Computed values

HfCl4 adsorbed on a full inhibitor layer of butylphosphonic acid (bound by BuPO3H2 → PC4H10O3* + ½ H2; 4.8 per nm²) on clean (111) surface of platinum (1.67 nm² cell) was studied in rev-vdW-DF2//r2SCAN+rVV10 (remark: not checked against measurements; includes a rearrangement of the surface), where its molecular adsorption energy (negative if bound) equals -0.72 eV.
Within r2SCAN+rVV10, the reaction [C4H9S]* + MoCl5 → Cl* + [C4H9S]MoCl4* at a full inhibitor layer of butanethiol (bound by BuSH → C4H9S* + ½ H2; 5.0 per nm²), less one molecule per cell, on (110)-oriented Mo with a (2×1) superstructure of O in threefold hollows (one O per two surface Mo atoms) (1.82 nm² cell) (remark: not checked against measurements; the reference layer relaxed to a lower form; the top may be a constrained point on the way into the layer) is found to have a saddle-point energy relative to the isolated reactants of -1.43 eV.
Within transition-state theory on r2SCAN+rVV10, the reaction [C2H5S]* + Ru(EtCp)2 → EtCp* + [C2H5S]Ru(EtCp) (Ru(EtCp)2 = bis(ethylcyclopentadienyl)ruthenium) at a full inhibitor layer of diethyl disulfide (bound by Et2S2 → 2 C2H5S*; 2.8 per nm²) on pristine TiN(100) (1.78 nm² cell, gas at 10 Pa) (remark: not checked against measurements; from a constrained structure, not a true saddle; its electronic state is in doubt; the final products' energy is unknown; with estimated vibrations) is found to have a log10 of the net turnover frequency in s⁻¹ at 150 °C, neglecting competing reactions of -55.5, a log10 of the net turnover frequency in s⁻¹ at 250 °C, neglecting competing reactions of -45.1 and a log10 of the net turnover frequency in s⁻¹ at 350 °C, neglecting competing reactions of -38.0.
Within transition-state theory on optB88-vdW//r2SCAN+rVV10, the reaction O-H* + MoO2Br2 → O-MoOBr2(OH)* on model Ru native oxide: disordered RuO2 overlayer on Ru(0001), 3.8 OH per nm² (1.57 nm² cell, gas at 10 Pa) (remark: r2SCAN+rVV10 missed its lab check on sticking probabilities; a structure isn't fully relaxed; includes a change of the surface's moments; its electronic state is in doubt; one patch of a glass that a learned potential made; other bonds change too; the adsorbed molecule has a nearly broken bond; with estimated vibrations) is found to have a log10 of the rate constant from the adsorbed state in s⁻¹ at 250 °C of 4.5.
Within transition-state theory on optB88-vdW//r2SCAN+rVV10, dimethylbis(methylcyclopentadienyl)hafnium adsorbed on a full inhibitor layer of bis(dimethylamino)dimethylsilane (bound by SiMe2(NMe2)2 → SiC4H12N* + C2H6N*; 1.3 per nm²) on clean (110) surface of tungsten (1.48 nm² cell, gas at 10 Pa) (remark: not checked against measurements; with estimated vibrations) is found to have a log10 of the equilibrium site occupancy (fraction of sites) by the intact molecule at 250 °C, neglecting reactions of -7.3.
The reaction Mo(CO)6 → Mo(CO)5* + CO at a full inhibitor layer of (dimethylamino)dimethyl(octyl)silane (bound by SiMe2(nOct)(NMe2) + H* → SiC10H23* + C2H7N; 2.8 per nm²) on a-SiO2 slab with 4.1 surface OH per nm² (1.45 nm² cell) was studied in r2SCAN+rVV10 (remark: not checked against measurements; one patch of a glass that a learned potential made; the slab has a lower form), where its reaction energy with the products still adsorbed, referenced to the separated reactants equals 2.03 eV.
Within optB88-vdW//r2SCAN+rVV10, the reaction Mo(CO)6 → Mo(CO)5* + CO on hydroxylated rutile SnO2(110), with 4.7 terminal OH and 4.7 bridging OH per nm² (1.29 nm² cell) (remark: r2SCAN+rVV10 missed its lab check on barriers; sensitive to the slab's thickness) is found to have an activation energy from the adsorbed state of 1.16 eV and a saddle-point energy relative to the isolated reactants of 0.65 eV.
The reaction C5H14NSi* → CH3* + C4H11NSi* at a full inhibitor layer of (dimethylamino)trimethylsilane (bound by SiMe3(NMe2) → SiC5H14N* + H*; 2.7 per nm²) on clean CoSi2(111) terminated by a Si-Co-Si trilayer (1.10 nm² cell) was studied in r2SCAN+rVV10, where its dTS(Si–C) of the bond cleaved in the reaction equals 2.13 Å, its lower bound on the imaginary frequency of the transition state equals 255 cm⁻¹ and its ZPE correction to the barrier equals -0.05 eV.
The reaction C2F3O2* + H2 → CF3COOH + H* at a full inhibitor layer of CF3COOH (bound by CF3COOH → C2O2F3* + ½ H2; 6.3 per nm²) on bare Ru(0001) (1.57 nm² cell, gas at 10 Pa) was studied in transition-state theory on rev-vdW-DF2//r2SCAN+rVV10 (remark: r2SCAN+rVV10 missed its lab check on layers' densities and losses), where its kB T² d ln k/dT for the reaction from the adsorbed state at 250 °C equals 0.81 eV, its log10 of the rate constant from the adsorbed state in s⁻¹ at 250 °C equals 4.8, its log10 kr (reverse reaction, kr in s⁻¹) at 250 °C equals 8.3 and its log10 of the probability of reaction per gas-surface collision at 250 °C equals -6.9.
Within optB88-vdW//r2SCAN+rVV10, the reaction [C2H3O2]* + MoO2(acac)2 → acac* + [C2H3O2]MoO2(acac)* (MoO2(acac)2 = bis(acetylacetonato)dioxomolybdenum) at a full inhibitor layer of acetic acid (bound by AcOH + OH* → C2H3O2* + H2O; 5.4 per nm²), less one molecule per cell, on a-Al2O3 slab with 7.2 surface OH per nm² (1.11 nm² cell) (remark: not checked against measurements; one patch of a glass that a learned potential made; the reference layer relaxed to a lower form; the slab has a lower form) is found to have a reaction energy with the products still adsorbed, referenced to the separated reactants of 0.22 eV.
Within transition-state theory on rev-vdW-DF2//r2SCAN+rVV10, the reaction [C6H6N]* + Ta(NMe2)5 → NMe2* + [C6H6N]Ta(NMe2)4* (Ta(NMe2)5 = pentakis(dimethylamido)tantalum) at a full inhibitor layer of aniline (bound by aniline → C6H6N* + ½ H2; 3.9 per nm²) on distorted cubic TaN(100), bare (1.54 nm² cell, gas at 10 Pa) (remark: not checked against measurements; from a constrained structure, not a true saddle; its electronic state is in doubt; the final products' energy is unknown; the ideal slab's distortion is peculiar to this cell; with estimated vibrations) is found to have a log10 of the net turnover frequency in s⁻¹ at 150 °C, neglecting competing reactions of -94.0, a log10 of the net turnover frequency in s⁻¹ at 250 °C, neglecting competing reactions of -77.2 and a log10 of the net turnover frequency in s⁻¹ at 350 °C, neglecting competing reactions of -65.7.
Within optB88-vdW//r2SCAN+rVV10, the reaction 2 PC8H18O3* → PC8H18O2* + PC8H17O3* + HO* at a full inhibitor layer of octylphosphonic acid (bound by OctPO3H2 → PC8H18O3* + ½ H2; 5.4 per nm²) on bare Cu(111) (1.48 nm² cell) (remark: r2SCAN+rVV10 missed its lab check on layers' densities and losses; a lower path may exist; other bonds change too) is found to have an activation barrier of 2.68 eV.
Within transition-state theory on HSE06-D3(BJ)//r2SCAN+rVV10, the reaction O-H* + Hf(NMe2)4 → O-Hf(NMe2)3* + HNMe2 (Hf(NMe2)4 = tetrakis(dimethylamido)hafnium) at a full inhibitor layer of p-toluidine (bound by toluidine + OH* → C7H8N* + H2O; 4.2 per nm²), less one molecule per cell, on a-HfO2 slab with 6.7 surface OH per nm² (1.19 nm² cell, gas at 10 Pa) (remark: not checked against measurements; from a constrained structure, not a true saddle; one patch of a glass that a learned potential made; with estimated vibrations) is found to have a log10 of the rate constant from the adsorbed state in s⁻¹ at 250 °C of -19.1.
Within rev-vdW-DF2//r2SCAN+rVV10, the reaction Si2H6 → SiH2(SiH3)* + H* on Ge(100)-(2×1), with one H on each dimer atom (1.28 nm² cell) (remark: r2SCAN+rVV10 missed its lab check on barriers) is found to have an activation energy from the adsorbed state of 1.69 eV and a saddle-point energy relative to the isolated reactants of 1.35 eV.
Within r2SCAN+rVV10, the reaction O-H* + Ru(tmm)(CO)3 → O-Ru(CO)3(tmm·H)* (Ru(tmm)(CO)3 = tricarbonyl(trimethylenemethane)ruthenium) at a full inhibitor layer of bis(dimethylamino)dimethylsilane (bound by SiMe2(NMe2)2 + H* → SiC4H12N* + C2H7N; 2.0 per nm²) on amorphous MoO3 with 4.1 OH/nm² (model of the native oxide on Mo) (1.46 nm² cell) (remark: not checked against measurements; a structure isn't fully relaxed; from a constrained structure, not a true saddle; one patch of a glass that a learned potential made) is found to have a saddle-point energy relative to the isolated reactants of 1.03 eV, an activation energy from the adsorbed state of 1.59 eV and a change in transition-state energy due to the inhibitor (inhibited − uninhibited, most favorable site on each) of 0.97 eV.
The initial uptake of MoOCl4 with no inhibitor on W(110) bearing 0.5 ML O at threefold hollow sites, (2×1) ordered, versus amorphous SiO2 terminated by 4.1 OH per nm² (precursor at 10 Pa) was studied in transition-state theory on rev-vdW-DF2//r2SCAN+rVV10 (no better than guessing on published processes) (remark: this method missed its lab check on sticking probabilities; first steps on ideal surfaces, not a film's selectivity; one patch of a glass that a learned potential made; the slab has a lower form; this approach missed its lab check on selectivity; uptake on O-covered W may be too high), where its decimal logarithm of the uptake-rate ratio O-covered W : SiO2 at 250 °C equals 2.3, its decimal logarithm of the uptake-rate ratio O-covered W : SiO2 at 400 °C equals 2.9 and its decimal logarithm of the uptake-rate ratio O-covered W : SiO2 at 550 °C equals 3.2.